First-principles data

According to r2SCAN+rVV10, the RuSn4(010) surface [Ccce, #68] (d_slab = 11.8 Å) has a density of states within about 0.2 eV of the Fermi energy of 0.669 states/eV per atom.

According to PBEsol, O substituting for S (6-fold site) in Nb6SnS8 [P-3] (1 in 16) has a density of states within about 0.4 eV of the Fermi energy of 0.380 states/eV per atom.